DFT results

At the DFT-r2SCAN level, a Zn atom (bonded to 4 O; 3.53 Å from the defect) at interstitial H (charge -1; as H on metal; nearest metals Ga at 1.6 Å, Ga at 2.0 Å, In at 2.6 Å, Zn at 3.5 Å and Zn at 3.5 Å) in amorphous InGaZnO4 (cooled at 270 K/ps) (remark: such values missed their lab check; a learned potential made the glass; usually not the lowest form at this charge) shows a C_Q(⁶⁷Zn) of -20.9 MHz and a ηQ of 0.57.